Within r²SCAN+rVV10, rutile TiO2 with 1 Al for Ti and 1 F for O in 8 formula units (lowest arrangement found, (110) film clamped to the lattice of MoO2, space group P1, the ideal rutile cell's axes a ≤ b) (remark: not checked against measurements; undoped rutile TiO2 comes out much too soft; includes local shifts around the defects) is found to have a mean polar displacement of Ti along a of 0.026 Å, a mean polar displacement of Ti along b of 0.027 Å and a mean polar displacement of Ti along c of 0.038 Å. perovskite SrTiO3 with 1 La for Sr and 1 N for O in 8 formula units (lowest arrangement found, stress-free, space group C2, pseudocubic axes a ≤ b ≤ c) was studied in LDA (remark: not checked against measurements; functionals disagree on whether it's polar; omits the quantum motion that keeps real SrTiO3 non-polar; includes local shifts around the defects), where its mean polar displacement of Ti along a equals 0.016 Å, its mean polar displacement of Ti along b equals 0.016 Å and its mean polar displacement of Ti along c equals 0.000 Å. Within PBEsol, anatase TiO2 with 1 Dy for Ti and 1 Ta for Ti in 8 formula units (lowest arrangement found, stress-free, space group P1, the ideal anatase cell's axes a ≤ b) (remark: not checked against measurements; functionals disagree on whether it's polar; includes local shifts around the defects) is found to have a mean polar displacement of Ti along a of 0.006 Å, a mean polar displacement of Ti along b of 0.018 Å and a mean polar displacement of Ti along c of 0.057 Å. Ga/F co-doped SrTiO3 perovskite (1 Ga replacing Ti and 1 F replacing O per 4 f.u.) (lowest-energy ordering sampled, stress-free Pm structure, pseudocubic axes labeled so that a ≤ b ≤ c) was studied in r²SCAN+rVV10 (remark: not checked against measurements; omits the quantum motion that keeps real SrTiO3 non-polar; includes local shifts around the defects), where its mean polar displacement of Ti along a equals 0.010 Å, its mean polar displacement of Ti along b equals 0.000 Å and its mean polar displacement of Ti along c equals 0.101 Å. perovskite SrTiO3 ((110) film at +3% biaxial strain, space group Cc, pseudocubic axes a ≤ b) was studied in PBEsol (remark: not checked against measurements; omits the quantum motion that keeps real SrTiO3 non-polar), where its mean polar displacement of Ti along a equals 0.091 Å, its mean polar displacement of Ti along b equals 0.091 Å and its mean polar displacement of Ti along c equals 0.140 Å. Ba-doped SrTiO3 perovskite (4 Ba replacing Sr per 8 f.u.) (single SQS, fully relaxed, space group Cc, pseudocubic a ≤ b ≤ c) was studied in LDA (remark: not checked against measurements; omits the quantum motion that keeps real SrTiO3 non-polar; includes local shifts around the defects), where its mean polar displacement of Ti along a equals 0.041 Å, its mean polar displacement of Ti along b equals 0.041 Å and its mean polar displacement of Ti along c equals 0.062 Å. Within LDA, (La, Li) co-doped anatase TiO2 (1 La_Ti + 1 Li_i in 8 f.u.) (most favorable arrangement found, P1 symmetry, no external stress, a ≤ b in the ideal anatase frame) (remark: not checked against measurements; includes local shifts around the defects) is found to have a mean polar displacement of Ti along a of 0.016 Å, a mean polar displacement of Ti along b of 0.022 Å and a mean polar displacement of Ti along c of 0.071 Å. SrTiO3 perovskite with 2 N on O sites and 1 oxygen vacancy per 8 f.u. (most favorable arrangement found, cell and ions relaxed, space group P1, referred to pseudo-cubic axes a ≤ b ≤ c) was studied in LDA (remark: not checked against measurements; functionals disagree on whether it's polar; omits the quantum motion that keeps real SrTiO3 non-polar; includes local shifts around the defects), where its mean polar displacement of Ti along a equals 0.004 Å, its mean polar displacement of Ti along b equals 0.007 Å and its mean polar displacement of Ti along c equals 0.037 Å. Within PBEsol, SrTiO3 perovskite with 1 Ti on Sr sites and 1 strontium vacancy per 8 f.u. (most favorable arrangement found, cell and ions relaxed, space group P1, referred to pseudo-cubic axes a ≤ b ≤ c) (remark: not checked against measurements; functionals give different space groups; omits the quantum motion that keeps real SrTiO3 non-polar; includes local shifts around the defects) is found to have a mean polar displacement of Ti along a of 0.011 Å, a mean polar displacement of Ti along b of 0.073 Å and a mean polar displacement of Ti along c of 0.308 Å. Within LDA, La-doped rutile TiO2 with 1 La replacing Ti and 1 interstitial H per 16 formula units (most stable ordering identified (P1), optimized at zero stress, undistorted rutile axes labeled so that a ≤ b) (remark: not checked against measurements; the rutile cell is partly reconstructed; the rutile cell can't hold a distortion that may lower it; undoped rutile TiO2 comes out much too soft; includes local shifts around the defects) is found to have a mean polar displacement of Ti along a of 0.004 Å, a mean polar displacement of Ti along b of 0.024 Å and a mean polar displacement of Ti along c of 0.028 Å. Within r²SCAN+rVV10, (Bi, H) co-doped anatase TiO2 (1 Bi_Ti + 1 H_i in 8 f.u.) (most favorable arrangement found, P1 symmetry, no external stress, a ≤ b in the ideal anatase frame) (remark: not checked against measurements; includes local shifts around the defects) is found to have a mean polar displacement of Ti along a of 0.026 Å, a mean polar displacement of Ti along b of 0.042 Å and a mean polar displacement of Ti along c of 0.055 Å. (Be, H) co-doped anatase TiO2 (1 Be_Ti + 2 H_i in 16 f.u.) (most favorable arrangement found, P1 symmetry, no external stress, a ≤ b in the ideal anatase frame) was studied in LDA (remark: not checked against measurements; includes local shifts around the defects), where its mean polar displacement of Ti along a equals 0.002 Å, its mean polar displacement of Ti along b equals 0.011 Å, its mean polar displacement of Ti along c equals 0.007 Å and its ionic polarization from formal charges equals 7.5 μC/cm². Within LDA, a perovskite superlattice with SrTiO3 and LaScO3 layered parallel to the (110) plane (alternating slabs 1 and 1 cation planes thick, cell and ions relaxed without stress, sp. gr. P21, pseudocubic axes ordered a ≤ b) (remark: not checked against measurements; omits the quantum motion that keeps real SrTiO3 non-polar) is found to have a mean polar displacement of Ti along a of 0.000 Å, a mean polar displacement of Ti along b of 0.000 Å and a mean polar displacement of Ti along c of 0.092 Å. a (001) superlattice of perovskite SrTiO3 and BaZrO3 (3 and 1 cation planes in turn, stress-free, space group Pc, pseudocubic axes a ≤ b) was studied in r²SCAN+rVV10 (remark: not checked against measurements; omits the quantum motion that keeps real SrTiO3 non-polar), where its mean polar displacement of Ti along a equals 0.109 Å, its mean polar displacement of Ti along b equals 0.109 Å and its mean polar displacement of Ti along c equals 0.041 Å. rutile-structured TiO2 with 2 bismuth substituted for titanium and 1 missing oxygen atom per 8 formula units (lowest-energy configuration in the search, zero-stress geometry, symmetry Cm, a ≤ b along the parent rutile axes) was studied in LDA (remark: not checked against measurements; undoped rutile TiO2 comes out much too soft; includes local shifts around the defects), where its mean polar displacement of Ti along a equals 0.104 Å, its mean polar displacement of Ti along b equals 0.104 Å and its mean polar displacement of Ti along c equals 0.097 Å. Within LDA, Hf-doped SrTiO3 perovskite (1 Hf replacing Ti per 4 f.u.) ((001) film coherently strained to SrVO3, space group P4, pseudocubic axes with a ≤ b) (remark: not checked against measurements; for one orientation of the dopants; omits the quantum motion that keeps real SrTiO3 non-polar; includes local shifts around the defects) is found to have a mean polar displacement of Ti along a of 0.000 Å, a mean polar displacement of Ti along b of 0.000 Å and a mean polar displacement of Ti along c of 0.110 Å. Within PBEsol, rutile-structured TiO2 with 2 dysprosium substituted for titanium and 1 missing oxygen atom per 16 formula units (most stable ordering identified (P1), optimized at zero stress, undistorted rutile axes labeled so that a ≤ b) (remark: not checked against measurements; the rutile cell is partly reconstructed; the rutile cell can't hold a distortion that may lower it; undoped rutile TiO2 comes out much too soft; includes local shifts around the defects) is found to have a mean polar displacement of Ti along a of 0.055 Å, a mean polar displacement of Ti along b of 0.048 Å and a mean polar displacement of Ti along c of 0.033 Å. perovskite CaTiO3 with 2 Y for Ca and 2 Al for Ti in 8 formula units (one quasi-random cell, stress-free, space group P1, pseudocubic axes a ≤ b ≤ c) was studied in LDA (remark: not checked against measurements; the perovskite cell's tilts and polarity may come from its cation order; includes local shifts around the defects), where its mean polar displacement of Ti along a equals 0.015 Å, its mean polar displacement of Ti along b equals 0.024 Å and its mean polar displacement of Ti along c equals 0.010 Å. Within r²SCAN+rVV10, a (100) superlattice of rutile TiO2 and HfO2 (3 and 1 cation planes in turn, stress-free, space group P2, the ideal rutile cell's axes) (remark: not checked against measurements; undoped rutile TiO2 comes out much too soft) is found to have a mean polar displacement of Ti along a of 0.000 Å, a mean polar displacement of Ti along b of 0.000 Å and a mean polar displacement of Ti along c of 0.111 Å. Within PBEsol, gallium- and phosphorus-doped TiO2 anatase (1 Ga and 1 P in place of titanium in 16 formula units) (most favorable arrangement found, P1 symmetry, no external stress, a ≤ b in the ideal anatase frame) (remark: not checked against measurements; includes local shifts around the defects) is found to have a mean polar displacement of Ti along a of 0.010 Å, a mean polar displacement of Ti along b of 0.006 Å and a mean polar displacement of Ti along c of 0.011 Å. the 8-formula-unit anatase TiO2 cell containing 2 Sc_Ti and 2 Cl_O (most favorable arrangement found, P1 symmetry, no external stress, a ≤ b in the ideal anatase frame) was studied in r²SCAN+rVV10 (remark: not checked against measurements; includes local shifts around the defects), where its mean polar displacement of Ti along a equals 0.088 Å, its mean polar displacement of Ti along b equals 0.011 Å, its mean polar displacement of Ti along c equals 0.001 Å and its ionic polarization from formal charges equals 3.9 μC/cm². Within PBEsol, Ruddlesden-Popper Sr2TiO4 with 2 K for Sr and 2 Ta for Ti in 4 formula units (lowest arrangement found, stress-free, space group Cm, the ideal Ruddlesden-Popper cell's axes a ≤ b) (remark: not checked against measurements; functionals disagree on whether it's polar; its symmetry isn't settled; includes local shifts around the defects) is found to have a mean polar displacement of Ti along a of 0.027 Å, a mean polar displacement of Ti along b of 0.027 Å and a mean polar displacement of Ti along c of 0.036 Å. Within LDA, rutile TiO2 with 1 Ca for Ti and 2 Ta for Ti in 16 formula units (lowest arrangement found, stress-free, space group P1, the ideal rutile cell's axes a ≤ b) (remark: not checked against measurements; the rutile cell can't hold a distortion that may lower it; functionals disagree on how polar it is; undoped rutile TiO2 comes out much too soft; includes local shifts around the defects) is found to have a mean polar displacement of Ti along a of 0.012 Å, a mean polar displacement of Ti along b of 0.011 Å and a mean polar displacement of Ti along c of 0.021 Å. Within PBEsol, CaTiO3 with the perovskite structure ((111) film clamped to the lattice of SrRuO3, space group Pc, pseudocubic axes a ≤ b ≤ c) (remark: not checked against measurements) is found to have a mean polar displacement of Ti along a of 0.049 Å, a mean polar displacement of Ti along b of 0.049 Å and a mean polar displacement of Ti along c of 0.099 Å.